1. ZrHfSe<sub>3</sub>Te (space group Pm, #6), 2D form, N = 3 layers: PBE+D3(BJ) work function φ 4.98 eV
2. lithium titanium oxide LiTiO<sub>2</sub> (space group I4<sub>1</sub>/amd, #141), (100) slab, thickness t = 8.1 Å: DFT-PBEsol work function φ 2.39 eV
3. CoRhAl<sub>2</sub> intermetallic (space group P4/mmm, #123), (110) slab, thickness t = 8.3 Å: DFT-PBE work function φ 4.84 eV
4. hexagonal WSi2 (space group P6222), (0001) surface, 4.4 Å film: DFT-PBE work function φ 4.48 eV [measured: WSi2 (I4/mmm): work function = 4.7 eV (300 K)]
5. Ti, (10-10) film, about 13 Å thick: WC work function φ 3.02 eV
6. WC-type NbN (space group P-6m2), (11-20) surface, 7.4 Å film: PW91 work function φ 4.09 eV [measured: NbN (phase not stated): work function = 3.92 eV]
7. CoCuSn<sub>2</sub> intermetallic (space group P-3m1, #164), (11-20) slab, thickness t = 6.0 Å: DFT (LDA) work function φ 4.65 eV
8. niobium manganese phosphide NbMnP (space group Pnma, #62), (010) slab, thickness t = 7.2 Å: DFT-r2SCAN (remark: doubtful) work function φ 4.23 eV
9. hcp Ag (space group P6<sub>3</sub>/mmc, #194), (0001) slab, thickness t = 9.5 Å: r2SCAN+D3(BJ) work function φ 4.46 eV [measured: Ag (Fm-3m): work function = 4.64 eV]
10. TiGeSi (space group C2/c, #15), (100) slab, thickness t = 10.6 Å: DFT-PBEsol work function φ 4.29 eV
11. TaMo3Se8 (space group Cm), sheet, 2 layers: rVV10 work function φ 5.48 eV
12. RuIrGe2 (space group Pmn21), (010) surface, 17.6 Å film: DFT-PBE work function φ 4.77 eV
13. ordered Hf<sub>0.5</sub>Ti<sub>0.5</sub>Se<sub>2</sub>, 2D form: DFT-PBEsol work function φ 5.29 eV
14. titanium vanadium oxide TiVO<sub>4</sub> (space group Cmmm, #65), (100) slab, thickness t = 9.7 Å: DFT-r2SCAN work function φ 6.34 eV
15. tantalum arsenide TaAs<sub>2</sub> (space group C2/m, #12), (100) slab, thickness t = 16.2 Å: DFT-PBEsol work function φ 4.89 eV
16. titanium selenide TiSe (space group Pnma, #62), (001) slab, thickness t = 6.3 Å: DFT-PBE work function φ 3.99 eV